DFT results

rev-vdW-DF2 gives the band of the O-H stretch of OH bonded to Hf and Si (one mode per cell) at the reacting site before the step Hf-O-H* + InMe3 → Hf-O-InMe2* + CH4 (earlier: HfCl4 binds at O-H and loses Cl as HCl, then H2O replaces the grafted group's Cl with OH, releasing HCl (three times)) on α-cristobalite SiO$_{2}$(101) with a single-silanol density of 4.9 nm⁻² (1.6 nm² surface cell) a mean length of the stretching bonds of 0.979 Å.
transition-state theory on r²SCAN+rVV10 predicts that the reaction O-InMe2* + OH → O-InMe(OH)* + Me (ligand's substitution by a radical; following O-H* + InMe3 → O-InMe2* + CH4; the grafted In is bonded to one O and one OH of the surface) on hydroxylated bixbyite In2O3(111), with 3.4 bridging OH per nm² (1.78 nm² cell) (remark: not checked against measurements; a barrierless path may exist; a lower path may exist; the surface has already gained unpaired spins) has a log10 of the rate constant of crossing the barrier in s⁻¹ (from the adsorbed state, 100 °C) of 11.1, a log10 of the rate constant of crossing the barrier in s⁻¹ (from the adsorbed state, 200 °C) of 11.4, a log10 of the rate constant of crossing the barrier in s⁻¹ (from the adsorbed state, 300 °C) of 11.6 and a log10 of the rate constant of crossing the barrier in s⁻¹ (from the adsorbed state, 400 °C) of 11.8.
DFT-HSE06 gives a defect pair of an interstitial H atom and an interstitial H atom in bixbyite yttrium oxide (charge +1, spin 1/2, about C1 symmetry, nucleus: O with 4 Y at 2.24 to 2.32 Å and 1 H at 2.54 Å, 2.54 Å from the atom with the most spin) (remark: this charge is never the stable one) an isotropic ¹⁷O hyperfine coupling a of -12.8 MHz, an axial ¹⁷O hyperfine coupling b (A∥ = a + 2b) of -9.08 MHz, a quadrupole coupling eQVzz/h of ¹⁷O of -1.22 MHz, a field-gradient asymmetry η of 0.44, a net spin on the atom (in its Voronoi cell) of 0.051 electrons and a net s spin on the atom (in its PAW sphere) of 0.002 electrons.
DD-r²SCAN gives an Au-for-Ge substitution in rutile germanium dioxide in P4$_{2}$/mnm, #136 (spin magnetic moments of 0 and 1 μB in charge states +1 and 0, respectively, metastable in charge state 0) (remark: the carrier changes its orbital on the way; from an extrapolated curve; such barriers missed their lab check, and real ones can be far lower) a classical capture barrier from the configuration-coordinate curves (electron capture at charge +1) of 0.40 eV.
transition-state theory on RPBE//r²SCAN+rVV10 gives the reaction O-H* + O-AlMe2* → (O)2AlMe* + CH4 (later ligand exchange; following O-H* + AlMe3 → O-AlMe2* + CH4; the grafted Al is bonded to one O and one OH of the surface) on hydroxylated hexagonal La$_{2}$O$_{3}$(0001) surface with 10.0 OH/nm² (1.20 nm² supercell) (remark: r2SCAN+rVV10 missed its lab check on barriers; may be largely strain; other bonds change too) a log10 of the rate constant of crossing the barrier in s⁻¹ (100 °C) of -5.9, a log10 of the rate constant of crossing the barrier in s⁻¹ (200 °C) of -2.1, a log10 of the rate constant of crossing the barrier in s⁻¹ (300 °C) of 0.4 and a log10 of the rate constant of crossing the barrier in s⁻¹ (400 °C) of 2.2.
PBEsol on r²SCAN geometries gives an Ga atom inserted into amorphous Ta$_{50}$Si$_{20}$N$_{30}$ (initial guess: largest voids, structure relaxed, mean across sites) (remark: not checked against measurements; a learned potential made the glass) a solution energy (against bulk Ga) of 0.72 eV.
DFT-r2SCAN predicts that interstitial O near the interfaces of the Si(001)/SiO$_{2}$/ZrO$_{2}$ stack (2.4 Å into the amorphous SiO2 from interface 3, the second interface of SiO2 with ZrO2, bonded to 2 Si at charge 0, bonded to 2 Si at charge -2, Fermi level at the VBM of Si, against O2 molecules) (remark: one site in one model; the defect moves or rebonds away from this site; not converged with the cell's size; not checked against measurements) has a formation energy (charge -1) of 0.08 eV.
HISS gives nitrogen vacancy near the interface of (1$\bar{1}$00)-oriented GaN with SiO$_{2}$ (at a depth of 0.5 Å in the GaN from interface 1, with 3 Ga + 1 Si as nearest neighbors) (remark: one site in one model; shallow levels aren't counted; the defect moves or rebonds away from this site; includes a wider rearrangement of the stack; the carrier is trapped on other atoms nearby) a stable charge with the Fermi level at the VBM of GaN of 3 e and a stable charge with the Fermi level at the CBM of GaN of -1 e.
PBEsol ΔSCF on r²SCAN+rVV10 geometries gives an S atom (in CH3O3S, which has no bond to the surface; bonded to 3 O and C) of reacted MeSO3H (split into CH3O3S (with no bond to the surface) and H (on N)) on NH-terminated TiN(111) (1 ML of NH on the sites of the next N layer) (coverage = 1.08/nm2) (remark: not checked against measurements; an idealized termination; other products may be lower; the hole is probably overscreened in this small cell) a core-level S 2p3/2 binding-energy shift (relative to S bonded to 3 O and C in gaseous MeSO3H, after adding the adsorbate-free surface's work function) of -4.38 eV.
rev-vdW-DF2 predicts that RuF5 on NH-precovered Ru(0001) (7.9 NH/nm²) (1.02 nm² cell) (remark: this method missed its lab check on clean surfaces; the layer rearranges into a higher form than its reference, and a lower one may exist) has an adsorption energy (negative if bound) of -4.20 eV and a change in adsorption energy from the clean surface (positive if weaker) of 0.23 eV.
r²SCAN+rVV10 gives an N atom (bonded to 2 C and Ge; N-C 1.44 to 1.45 Å, N-Ge 1.82 Å; one of 2 alike) of intact adsorbed Ge(NMe2)4 on pristine Cu(111) (coverage = 1.14/nm2) a height above the adsorbate-free surface's top heavy atom of 4.0 Å.
r²SCAN on an unrelaxed geometry taken from a crystal predicts that gaseous Zr(C20H29)(C7H7) (C20H29 has SMILES c1c(C2CCCC2)c[c-](C2CCCC2)c1C1CCCC1, C7H7 has SMILES C1=CC=C[CH-]C=C1) (from the crystal with space group Pna21, 8 formula units per primitive cell, an ordered model of a disordered crystal) has an energy of the S = 1 state relative to the S = 0 state of 185 kJ/mol.
harmonic transition-state theory on optB88-vdW//rev-vdW-DF2 gives the reaction H2* → 2 H* on Rh(211) precovered with 2.2 acac per nm² (1.78 nm² cell, acac: acetylacetonate) (remark: the same calculation in rev-vdW-DF2 missed its lab check on clean surfaces' barriers; it may split as it lands) a log10 of the forward rate constant in s⁻¹ (200 °C) of 13.0, a log10 of the forward rate constant in s⁻¹ (300 °C) of 13.0 and a log10 of the forward rate constant in s⁻¹ (400 °C) of 13.0.
r²SCAN+rVV10 predicts that the etch step (*Si)2(*SiF)SiF + NF3(g) → (*Si)(*SiF)SiF2 + *Si(NF2) (NF3 breaking the Si-Si back bond) on Si(100)-(2×1), with one F on each dimer atom (1.18 nm² cell) (remark: other bonds change too) has a length of the new Si-F bond in the product of 1.60 Å and a length of the new Si-N bond in the product of 1.91 Å.
DFT-HSE06 gives a W-for-Zr substitution in HZO in P$\bar{1}$, #2 (chemically ordered alloy) (remark: this charge state isn't settled) a distance from the W atom to its nearest neighbour, O (charge -3) of 2.04 Å, a displacement of the W atom from the lattice site (charge -3) of 0.64 Å, a distance from the W atom to its nearest neighbour, O (charge -4) of 2.09 Å and a displacement of the W atom from the lattice site (charge -4) of 0.65 Å.
RPBE gives In diffusion along the coincidence interface of Rh(111) with Al-terminated α-Al2O3(0001) (matched at 3:1 surface cells, rotated by 30°, Al2O3 strained by -2.2% and -2.2%) (remark: the same calculation in r2SCAN missed its lab check; an idealized interface; the cell's two interfaces act on each other across the thin layer) an energy of the substitutional In above the most stable state of In there of 0.24 eV and an energy of the pair of substitutional In and a vacancy on Rh sites above the most stable state of In there of 0.00 eV.
PBEsol on r²SCAN geometries gives Sc dissolved in orthorhombic dimolybdenum carbide in Pbcn, #60 (chemical potentials bounded by the elemental phases or spontaneous vacancy formation, competing compounds not considered) (remark: the same calculation in r2SCAN missed its lab check) an equilibrium activation energy of diffusion by Mo vacancies, from its most stable site (Mo-rich) of 5.64 eV and an equilibrium activation energy of diffusion by Mo vacancies, from its most stable site (C-rich) of 5.34 eV.
DFT-r2SCAN gives an O atom (bonded to 2 In and 2 Zn; 2.84 Å from the defect) at an O vacancy (charge +2; the missing O was bonded to 3 In; nearest metals In at 2.5 Å, In at 2.6 Å, In at 3.0 Å, Zn at 3.2 Å and Zn at 3.4 Å) in In-Ga-Zn oxide (amorphous, 3:1:2 metal atomic ratio) (remark: such values missed their lab check; a learned potential made the glass) a quadrupole coupling C_Q of ¹⁷O of -2.90 MHz and a field-gradient asymmetry η of 0.67.
DFT-r2SCAN gives a defect pair of antisite P on the In sublattice and a Sn-for-In substitution in indium phosphide (charge +1, Cs symmetry, local vibrational mode: the 3rd highest of 11, mostly of atoms other than the defect's P, in a phonon gap) (remark: its lab check passed, but had no case like this) a harmonic wavenumber of 284 cm-1 and a harmonic wavenumber (64-site cell, one k-point) of 284 cm-1.
DFT-r2SCAN gives an In atom (with a share of the trapped electrons; neighbours O at 2.12, 2.23, 2.36 and 2.37 Å; nearest metal Zn at 2.66 Å; 3.88 Å from the defect) at an O vacancy with one H 6.0 Å away (charge -1; as H on metal; the missing O was bonded to 1 In and 2 Ga; the metals nearest to the vacant site are In at 2.0 Å, Zn at 2.3 Å, Ga at 2.5 Å, Ga at 3.0 Å and In at 3.1 Å) in In-Ga-Zn oxide (amorphous, 2:3:1 metal atomic ratio) (remark: not checked against measurements; a learned potential made the glass; it may ionize in a larger cell; metals trap two of the electrons, and in HSE06 such forms are almost never as stable as charge +1; without the cell's charged background, about 0.2 eV higher per unit of positive charge; with the core hole its sign may differ) an initial-state In 1s binding-energy shift (relative to its element's mean in the defect-free film) of 0.25 eV and an initial-state In 1s binding-energy shift (relative to the same atom without the defect) of 0.72 eV.
LAK on r²SCAN geometries gives a Ga atom (bonded to 5 O; 2.66 Å from the defect) at interstitial H (charge +1; as a hydroxyl; nearest metals Ga at 2.3 Å, Ga at 2.7 Å, In at 2.7 Å, Ga at 2.8 Å and Ga at 2.9 Å) in amorphous In-Ga oxide (In:Ga = 1:2) (remark: such values missed their lab check; a learned potential made the glass; includes a lasting rearrangement of the glass) a quadrupole coupling C_Q of ⁷¹Ga of 26.0 MHz.
RPBE//rev-vdW-DF2 predicts that Hf(CpH)(NH2)Cl2 adsorbed on Hf/N-terminated HfN(100) (remark: the same calculation in rev-vdW-DF2 missed its lab check) has a formation energy (against Hf(s), CH4(g), HCl(g), NH3(g) and H2(g)) of 0.77 eV.
r²SCAN+rVV10 gives an orthorhombic (Pca2_1) ZrO$_{2}$(001) ferroelectric capacitor with Zr-terminated ZrB$_{2}$(0001) electrodes at zero bias (8 cation planes thick, AlB2-type ZrB2 strained to fit the film, abrupt single-domain model, polarization counted from cubic fluorite, at the interface that the polarization points toward) (remark: not checked against measurements; the film became distorted at an interface; the film reconstructed here) a distance from the film's outermost cations to the electrode's first plane of 2.89 Å, a buckling of the electrode's first plane of 0.13 Å, a Bader charge of the nearer half of the electrode of 5.48 e/nm², a mean Bader charge of the film's outermost O of -1.41 e and a greatest height of the film's O beyond its outermost cations of 1.58 Å.
DFT-r2SCAN predicts that a defect pair of a Hf-for-Zr substitution and a Mg-for-Zr substitution in monoclinic zirconia in P2$_{1}$/c, #14 (charge -2, atom: O with 2 Zr at 2.10 to 2.23 Å, 1 Hf at 2.17 Å and 1 Mg at 2.26 Å, 2.2 Å from the defect) has a Bader charge of O (ground state) of -1.38 e and a change in the Bader charge of O (from the perfect crystal) of -0.02 e.